## Sr4PdAu7Sn2Ge6 (I-42m)
GGA-PBEsol results
near-Fermi-level density of states (DOS, window half-width ≈ 0.4 eV): 0.423 states/eV per atom
mixing enthalpy with respect to P-4m2 Sr2Pd4SnGe3 and P-4m2 Sr2Au4SnGe3: -0.627 meV per atom

## Ba2SiTe4 (P21/m)
HSE06 results
B0: 22 GPa

## Cu3Au-type PdCu3, Nb dopant on a Pd site (NbPd), 1 out of 8
r²SCAN results
unit cell dimension a: 3.684 Å
average bond length at the dopant site (12 nearest neighbors): 2.619 Å
relative change in volume per atom: 0.988 %

## AgAl6 (I4/mmm), neutral Al vacancy (site 3 of 3), 35-atom cell
GGA-PBEsol results
near-Fermi-level density of states (DOS, window half-width ≈ 0.4 eV): 0.344 states/eV per atom

## Mg2WTeO8 (P2)
BEEF-vdW results
remark: doubtful: it includes the strain energy of another functional's geometry
mixing enthalpy with respect to P2/c MgWO4 and P2/c MgTeO4: -3.043 meV per atom

## Nb2WMo4 (Fmm2), Ta dopant on a Nb site (TaNb) (next to 2 Mo, 4 Nb and 2 W), doped with 25% tantalum
HISS results
near-Fermi-level density of states (DOS, window half-width ≈ 0.4 eV): 0.436 states/eV per atom

## MnFe6Co (I4/mmm)
r²SCAN results
unit cell dimension a: 5.753 Å
unit cell dimension c: 5.764 Å

## CoCuAl2 (Fm-3m)
MVS results
near-Fermi-level density of states (DOS, window half-width ≈ 0.2 eV): 0.519 states/eV per atom
average Fermi velocity: 5.456 10⁵ m/s

## Ta2Nb4CN5 (P-6m2), neutral Nb antisite on the Ta site (NbTa), 48-atom simulation cell, with respect to the elemental phases
PET-OMat-S (machine-learned potential) results
formation enthalpy: 0.1 eV

## SrMnNiGe2 (I-4m2)
GGA-PBEsol results
remark: without LO-TO splitting
highest phonon wavenumber at q = 0 (without LO–TO splitting): 281 cm^-1

## Sr2RuGa6 (P-3), Ge dopant on a Ga site (GeGa), 1 out of 18
GGA-PBEsol results
near-Fermi-level density of states (DOS, window half-width ≈ 0.4 eV): 0.437 states/eV per atom

## Hf3TiC2N2 (P4/mmm), neutral C-on-N antisite, 32-atom cell, from the pure elements
PET-OMat-S (machine-learned potential) results
formation enthalpy: 1.6 eV

## YSc3In3N7 (Cm), Sn substituting for In (site 2 of 3), 1 in 9
r²SCAN results
ΔE_sub: 1.4 eV

## 2H-AlN, Li dopant on an Al site (LiAl), 1 out of 36
r²SCAN+D3(BJ) results
total spin moment ms of the cell: 2 μB
max. atomic spin moment ms: 0.454 μB

## Co5Al4Ge (P4/mmm), Fe dopant on a Co site (FeCo) (site 2 of 3), 1 out of 20
GGA-PBEsol results
near-Fermi-level density of states (DOS, window half-width ≈ 0.4 eV): 0.508 states/eV per atom
spin polarisation near the Fermi level: 11.01 %
total spin moment ms of the cell: 4.395 μB
max. atomic spin moment ms: 0.540 μB

## CmCd3O4 (Pm-3m)
HSEsol results
magnetization M: 0.9 μB per atom

## wurtzite ZnS (P63mc), Mo dopant on a Zn site (MoZn), 1 out of 18
r²SCAN+rVV10 results
remark: doubtful: it includes the strain energy of another functional's geometry
ΔE_sub: 3.8 eV

## LaPtGe3 (P2/m), (100)-oriented surface, 12.7 Å thick
GGA-PBEsol results
surface energy per unit area: 1.2 J m-2

## Pd3Au4 (Immm), (010)-oriented surface, 7.9 Å thick
r²SCAN+SOC results
near-Fermi-level density of states (DOS, window half-width ≈ 0.2 eV): 0.604 states/eV per atom

## SrMg2PtSi (I4mm)
GGA-PBEsol results
remark: without LO-TO splitting
highest phonon wavenumber at q = 0 (without LO–TO splitting): 331 cm^-1

## KNaBeGeCl6 (R3)
PBEsol+D3 results
remark: doubtful: it includes the strain energy of another functional's geometry
mixing enthalpy with respect to R3 K2BeGeCl6 and R3 Na2BeGeCl6: 8.669 meV per atom

## PdAu2Zn2 (R-3m), (0001)-oriented surface, 9.5 Å thick
GGA-PBEsol results
remark: doubtful
work function: 4.6 eV

## AuSn3Sb2 (I4/mmm)
HSE06 results
near-Fermi-level density of states (DOS, window half-width ≈ 0.4 eV): 0.393 states/eV per atom

## Sc3GaO6 (R-3), Zn dopant on a Ga site (ZnGa) (site 1 of 2), 1 out of 4
r²SCAN results
ΔE_sub: 3.3 eV

## Y3Au4Ga2 (C2/m)
GGA-PBEsol results
lowest optical phonon frequency at Γ (imaginary shown as negative): 40.14 cm^-1

## Ir8Rh, (100) slab, slab thickness ca. 8 Å, Miller indices {110} in the underlying cubic lattice, Au substitution at the outermost Ir positions
r²SCAN results
theoretical band gap Eg: 0.0 eV

## Ca2SiO4 (C2/c), (001) surface, 5.9 Å film
r²SCAN+rVV10 results
CBM depth below vacuum: 2.3 eV

## Y2RuFe3 (P63/mmc)
HSE06 results
magnetization M: 1.2 μB per atom

## B2 MnPd, Pt dopant on a Pd site (PtPd), 1 out of 16
LDA (VWN) results
near-Fermi-level density of states (DOS, window half-width ≈ 0.4 eV): 0.693 states/eV per atom
total spin moment ms of the cell: 0.000 μB
max. atomic spin moment ms: 3.689 μB

## Rb2CoNi2S4 (Fmmm), neutral interstitial H atom (H_i), simulation box of 36 atoms
AM05 results
total spin moment ms of the cell: 3 μB
max. atomic spin moment ms: 0.882 μB

## Sr3YPd4 (Cm)
r²SCAN results
mean interatomic distance between yttrium and its 7 nearest neighbouring atoms: 3.080 Å
mean interatomic distance between strontium and its 7 nearest neighbouring atoms: 3.173 Å

## Ca3Mg7In4 (P-1), Y dopant on a Ca site (YCa) (18-fold site), 1 out of 6
GGA-PBEsol results
ΔE_sub: -0.1 eV